| compound | symmetry | case | method | remark | result |
|---|---|---|---|---|---|
| hexagonal MgGa2(0001) surface | P63/mmc, hexagonal | t_film = 3.4 Å | HSE | - | theoretical band gap 0.00 eV |
| rhombohedral NiB4 | R-3m, rhombohedral | - | r²SCAN | - | average DOS within approximately ±0.4 eV of the Fermi level 0.164 states/eV per atom |
| Pb8Cd2TeS3Se6 | Pm | - | HSE | doubtful: it includes the strain energy of another functional's geometry | E_mix (ref. Pb4CdS2Se3 and Pb4CdTe2Se3, both R3m) 9.160 meV atom⁻¹ |
| RhCo3Pt | - | (11-20)-cut slab, t ≈ 8 Å, outermost Rh atoms replaced with Ir | GGA-PBEsol | - | magnetic moment per atom 1.18 μB/atom |
| tetragonal phosphonium bromide (PH4Br) | P4/nmm, tetragonal | freestanding sheet, 2-layer | HSE06+D3 | - | separation of the outermost nuclei along the surface normal 8.540 Å; average interlayer distance d 4.271 Å |
| tetragonal Y5Au4Al(110) surface | P4/mmm, tetragonal | t_film = 5.0 Å | GAM | doubtful: it includes the strain energy of another functional's geometry | specific surface energy 1.12 J m⁻² |
| rhombohedral Ni2CuAl4(11-20) surface | R-3m, rhombohedral | t_film = 10.1 Å | r²SCAN | - | average DOS within approximately ±0.2 eV of the Fermi level 0.355 states/eV per atom |
| trigonal K2BaMnV2O8 | P-3m1, trigonal | neutral oxygen vacancy (5-fold site), 28-atom simulation cell | HSE | - | theoretical widest gap in the density of states around EF 2.289 eV; theoretical highest occupied to lowest unoccupied eigenvalue gap 2.289 eV; total magnetic moment per cell 10 μ_B; largest atomic spin magnetic moment 4.415 μ_B |
| rhombohedral Sr2RuAgO6 | R3, rhombohedral | cesium substituting for strontium (6-fold site), substituted fraction x = 1/8 | optPBE-vdW | - | total magnetic moment per cell 2.999 μ_B; largest atomic spin magnetic moment 0.907 μ_B |
| Pt4Ni5 | - | (100)-cut slab, ~8 Å thick ({110} of the parent cubic lattice) | PBEsol+DMFT | - | theoretical band gap 0.00 eV |
| trigonal Nb6CN2 | P-31m, trigonal | - | PET-OMat-S (machine-learned potential) | without LO-TO splitting | highest Γ-point phonon frequency 628 cm^-1 |
| rhombohedral BaCu2Al(10-10) surface | R-3m, rhombohedral | t_film = 12.3 Å | PET-OMAD-S (machine-learned potential) | - | specific surface energy 1.02 J m⁻² |